First-principles data

[r²SCANh] Ga₃CuCa₄ (space group Pmm2): E_form = -0.4 eV per atom
[r²SCAN+rVV10] (101̄) Y₆Sb₅Te surface (space group C2/m): surface energy γ = 0.7 J/m²
[r²SCAN+rVV10] (010) FeMn₃Ge₂ surface (space group Ibam), NM calculation: E_vac − EF = 4.6 eV
[r2SCAN meta-GGA] (101̄4) Sc₂SiTe surface (space group R3̄m): surface energy γ = 0.7 J/m²
[r²SCAN+rVV10] AlScCO (space group P6₃mc): E_form = -2.0 eV per atom
[r²SCAN+rVV10] IrIn₆O₁₂ (space group R3̄): ρ_calc = 7.73 g/cm^3, E_hull (compound itself excluded from the hull) = 17 meV atom⁻¹, cohesive energy Ec = 4.68 eV per atom
[r²SCAN+rVV10] chalcopyrite CdGeAs2 (space group I-42d): surface energy γ of the (001) face with its energetically favored termination = 0.777 J/m²
[r2SCAN meta-GGA] Ni₈MgLaB₂ (space group P6/mmm): net magnetic moment μ = 0.0 μB/atom
[the study of a defect (r²SCAN, against HSE06's band edges)] SnTaO3 (space group C2), interstitial Cu: defect formation energy (DFE) with EF at the center of the band gap, under defect-favoring growth conditions = -0.81 eV, midgap interstitial formation energy E_form relative to the elemental phase = -0.81 eV
[r2SCAN meta-GGA] Al₇Mg₂ (space group P3̄1m): ρ_calc = 2.55 g/cm^3, E_hull (compound itself excluded from the hull) = 37 meV atom⁻¹, cohesive energy Ec = 3.15 eV per atom, density of states at the Fermi energy = 0.38 per eV per atom
[r2SCAN meta-GGA] Ir₃Cr (space group P6₃/mmc): area-weighted mean surface energy from the Wulff construction = 2.82 J/m², Wulff area ratio A_{hkl}/A_total for the dominant form = 43 %, equilibrium morphology flatness = 1.05, equilibrium crystal shape (ECS) elongation = 1, equilibrium morphology sphericity = 0.96, nanoparticle formation energy (size 5 nm) = 0.094 eV per atom
[HSE06 hybrid DFT] CuPrO₂ (space group R3̄m) (remark: 4f levels left out): calculated minimum direct band gap = 3.81 eV